DFT results

In6Al6SbAs11 (P1, #1), hydrogen interstitial defect by r2SCAN+rVV10, against HSE06's band edges → defect's deepest level, from the nearer band edge 0.65 eV, defect's donor level, below the conduction-band bottom 0.65 eV, defect's acceptor level, above the valence-band top 0.81 eV, formation energy of interstitial H⁺ at the valence-band top 1.06 eV
La3Bi5O8I4Cl4 (P4mm, #99), lead substituting for bismuth by r2SCAN+rVV10, against HSE06's band edges → defect's deepest level, from the nearer band edge 0.03 eV, dopant acceptor level above the valence-band top 0.03 eV